Rb2K3CuAs2 (P6_3/mmc) by r2SCAN+rVV10 -> ΔE(VB1–VB2) 0.00 eV
Pb3(AsO4)Br3 (R3m) by r2SCAN+rVV10 -> ΔE(VB1–VB2) 0.00 eV
C14H19N7 (P-1) by r2SCAN+rVV10 -> ΔE(VB1–VB2) 0.00 eV
rhombohedral Bi2Se3 by r2SCAN+rVV10 -> ΔE(VB1–VB2) 1.09 eV
Ba4RhSbO8 (Cmmm) by r²SCAN -> ΔE(VB1–VB2) 0.00 eV
Na2CuAlAs2 (Ibam) by r²SCAN -> ΔE(VB1–VB2) 0.37 eV
C7H10N2O6 (C2/c) by r2SCAN+rVV10 -> ΔE(VB1–VB2) 0.00 eV
Rb6AuI2Br3 (C2/m) by r2SCAN+rVV10 -> ΔE(VB1–VB2) 0.57 eV
LiInMo3O8 (P3m1) by r2SCAN+U -> ΔE(VB1–VB2) 0.00 eV
Tb3Si2O6Cl5 (C2/m) by r²SCAN -> ΔE(VB1–VB2) 0.01 eV
BaLuIO6 (P312) by r²SCAN -> ΔE(VB1–VB2) 0.12 eV
Bi6O8S (R-3) by r²SCAN -> ΔE(VB1–VB2) 0.00 eV